We ran PET-OMat-S (machine-learned potential) on Bi substituting for Zr in rutile-type ZrO2 [P42/mnm] (1 in 8) and found that its substitution energy E_sub is 7.77 eV.
When AgAl6Nb4Si3Zn2 [Pmm2] is calculated with DFT (PBEsol), the average DOS within approximately ±0.4 eV of the Fermi level is 0.359 states/eV per atom.
We ran TASK on ordered Mg0.5Zn0.5S0.75Se0.25 [Pmm2] and found that its calculated energy gap is 3.97 eV.
We ran DFT (PBEsol) on Ni substituting for Cr in CrF3 [R-3c] (1 in 8) and found that its substitution energy E_sub is 3.65 eV.
We ran DFT (PBE) on SiTa(0001) [P6_3/mmc] (4.9 Å thick film) (remark: doubtful: it includes the strain energy of another functional's geometry) and found that its surface energy per unit area is 1.37 J/m2.
We ran DFT (PBEsol) on ordered Mg0.25Zn0.75O [Pmm2] (-1% biaxial strain in the (001) plane) and found that its lattice parameter along the a axis is 3.203 Å, its unit cell dimension b is 6.387 Å and its lattice parameter c is 4.609 Å.
Measurements on bulk In2S3 (β, I41/amd) find a band gap of 2.0 eV (direct). When In2S3(0001) [R-3c] (11.6 Å thick film) is calculated with DFT (LDA), the calculated energy gap is 0.73 eV.
Measurements on CdTe (P63mc) find a = 4.57, c = 7.47 Å (wurtzite, 298 K). When wurtzite CdTe is calculated with DFT (PBEsol), the lattice parameter along the a axis is 4.585 Å and the lattice parameter c is 7.520 Å.
When Fe substituting for Mo (next to 3 S, 2 Se and 1 Te) in a sheet of Mo2S2SeTe (8.33% Fe) is calculated with DFT (PBEsol), the net spin magnetic moment per cell is 2 μ_B and the largest local spin magnetic moment μ_spin is 1.150 μ_B.
When a (10-10) slab of Ru (~12 Å thick, outermost Ru replaced by Fe) is calculated with DFT (r2SCAN), the average DOS within approximately ±0.2 eV of the Fermi level is 0.930 states/eV per atom, the spin polarisation in the vicinity of the Fermi level is -2.40 % and the largest local spin magnetic moment μ_spin is 3.172 μ_B.
When substitutional Ba on the K site (site 2 of 3) in K3O4Sb [P2/c] (1 of 12 replaced) is calculated with DFT (PBE), the calculated largest spacing between adjacent energy levels near the Fermi level is 1.569 eV and the calculated energy separation between the highest filled and lowest empty states is 0.000 eV.
When WIrRu2O8 [P2/m] is calculated with DFT (PBEsol) (remark: doubtful: it includes the strain energy of another functional's geometry), the formation energy per atom is -1.27 eV/atom.
We ran DFT (PBEsol) on Ni6CdHg2Pb3 [P-6m2] and found that its average DOS within approximately ±0.4 eV of the Fermi level is 0.583 states/eV per atom.
We ran MACE-MPA-0+D3(BJ) (machine-learned potential) on Hf3SSe5 [P31m] and found that its Voigt–Reuss–Hill shear modulus is 27.47 GPa, its VRH Young's modulus is 65.53 GPa, its elastic modulus C11 is 120.5 GPa, its elastic modulus C12 is 16.53 GPa, its elastic modulus C13 is 8.96 GPa and its elastic modulus C33 is 45.40 GPa.
Experimentally, AlO3Sc (orthorhombic perovskite, Pnma) has a bulk modulus of 218 GPa (298 K). When AlO3Sc [R3c] is calculated with MACE-MPA-0 (machine-learned potential), the incompressibility is 180 GPa.
When substitutional Se on the P site (next to 2 Al and 2 In) in AlGaInP3 [Imm2] (1 of 15 replaced) is calculated with DFT (PBE), the calculated largest spacing between adjacent energy levels near the Fermi level is 1.241 eV and the calculated energy separation between the highest filled and lowest empty states is 0.000 eV.